Calculated properties

crystal & case & theory & remark & result \\
\hline
near-interfacial V_O defect containing 2 added H atoms, a-SiO$_{2}$ on a-InGaZnO$_{4}$ & 0.3 Å into the amorphous SiO2 from interface 1 & HSE06 & one site in one model & net spin moment (charge state +1) 1 μB; largest Hirshfeld spin of one atom, on O (charge state +1) 0.60 μB \\
threefold-coordinated Si with two C and one N neighbours and an unpaired dangling bond, near the nitrided SiO$_2$/4H-SiC(11$\bar{2}$0) interface & 0.7 Å into the 4H-SiC from interface 1 & HSE06 & one site in one model & net spin moment (charge state 0) 1 μB; length of the Si atom's shortest bond, to N (charge state 0) 1.772 Å; intrinsic atomic orbital (IAO) charge of the Si atom (charge state 0) 0.87 e; largest Hirshfeld spin of one atom, on Si (charge state 0) 0.61 μB \\
interstitial H near the SiO$_{2}$/Si(110) interface & 7.7 Å into the Si from interface 1, bonded to 2 Si at charge +1, bonded to 1 Si at charge -1 & HSE06 & one site in one model & net spin moment (charge state +1) 0.00 μB; length of the H atom's shortest bond, to Si (charge state +1) 1.59 Å; intrinsic atomic orbital (IAO) charge of the H atom (charge state +1) -0.13 e \\
Ga replacing Al near the interface of an amorphous Al$_{2}$O$_{3}$ layer on amorphous InGaZn$_{4}$O$_{7}$ & 0.1 Å into the amorphous InGaZn4O7 from interface 1, at a site bonded to 5 O & HSE06 & one site in one model & net spin moment (charge state 0) 0.00 μB; length of the Ga atom's shortest bond, to O (charge state 0) 1.832 Å; intrinsic atomic orbital (IAO) charge of the Ga atom (charge state 0) 1.09 e \\
H_i near the pseudomorphic Si$_{0.75}$Ge$_{0.25}$/Si(001) interface & 4.1 Å into the Si0.75Ge0.25 from interface 1, bonded to 1 Ge + 1 Si at charge +1, bonded to 1 Si at charge -1 & HSE06 & one site in one model & net spin moment (charge state 0) 1 μB; length of the H atom's shortest bond, to Si (charge state 0) 1.629 Å; intrinsic atomic orbital (IAO) charge of the H atom (charge state 0) -0.11 e; largest Hirshfeld spin of one atom, on Si (charge state 0) 0.18 μB \\
near-interfacial V_O defect containing 2 added H atoms, a-Al$_{2}$O$_{3}$ on a-InGaZnO$_{4}$ & 1.4 Å into the amorphous Al2O3 from interface 2 & HSE06 & one site in one model & net spin moment (charge state 0) 0.00 μB \\
individual H atom on a suspended, defect-free hexagonal bilayer SiO$_{2}$ membrane & where it lands & r²SCAN+rVV10 & - & net spin moment 1 μB \\
free-standing h-BN monolayer with one B vacancy and one Cl atom on its surface & at the transition state for passing through & r²SCAN+rVV10 & - & net spin moment 0.00 μB \\
O vacancy decorated with NH near the interface of amorphous HfO$_{2}$ on amorphous In$_{2}$O$_{3}$ & 0.0 Å into the amorphous HfO2 from interface 1 & HSE06 & one site in one model; the passivant doesn't stay bonded at the defect; its depth differs with its charge & net spin moment (charge state +2) 0.00 μB \\
near-interfacial V_O defect containing 2 added H atoms, a-HfO$_{2}$ on a-InGaZnO$_{4}$ & 6.3 Å into the amorphous InGaZnO4 from interface 1 & HSE06 & one site in one model; the passivant doesn't stay bonded at the defect & net spin moment (charge state +4) 0.00 μB \\
Sn_Ga-H complex near the a-Al$_{2}$O$_{3}$/a-InGa$_{3}$Zn$_{2}$O$_{8}$ interface & 0.7 Å into the amorphous InGa3Zn2O8 from interface 1 & HSE06 & one site in one model & net spin moment (charge state 0) 0.00 μB \\
Ge on Se's site in free-standing monolayer 2H-WSe2 & - & HSE06 & such sites, shapes and spins missed their lab check & net spin moment (charge -1) 1 μB; distance from the Ge atom to its nearest neighbour, W (charge -1) 2.53 Å; Bader charge of the Ge atom (charge -1) -0.07 e; net spin moment (charge -2) 0.0 μB; distance from the Ge atom to its nearest neighbour, W (charge -2) 2.63 Å; Bader charge of the Ge atom (charge -2) -0.12 e \\